First-principles data

Cr2TiS4 (#12), (100)-oriented surface | r2SCAN | specific surface energy 0.52 J/m2